Calculated properties

Task: estimate the r²SCAN+rVV10 result for the (150) surface of CaBi2 (Cmcm).
Answer: surface energy 0.63 J/m²

Q: What does r2SCAN meta-GGA give for a (110) slab of Y2Ga7 intermetallic (C2/m)?
A: The surface energy is 0.90 J/m².

Task: estimate the r2SCAN meta-GGA result for a (111) slab of ScCu2Al intermetallic (Fm-3m).
Answer: surface energy 1.68 J/m²

Task: estimate the r2SCAN meta-GGA result for a (100) slab of calcium copper germanide CaCuGe2 (Cmcm).
Answer: surface energy 0.93 J/m²